Simulation summary

## LaAg5 (F-43m), neutral Ag-on-La antisite, 24-atom cell, La-rich
GGA-PBEsol results
ΔEf: 2.68 eV

## NiAu4Ag (P4/mmm)
GGA-PBEsol results
atomic volume: 15.8 Å3/atom

## CoPtNiAl (R3m)
PBEsol+SOC results
electronic density of states near the Fermi level (within about 0.2 eV): 1.174 states/eV per atom
highest spin magnetic moment among all atomic sites: 1.179 μB
largest orbital moment magnitude on any atom: 0.062 μB

## Hf2Zn2Ga(1 1 0) (Cmmm), 8.0 Å film
SCAN+rVV10 results
remark: doubtful: it includes the strain energy of another functional's geometry
γ_surf: 2.38 J/m2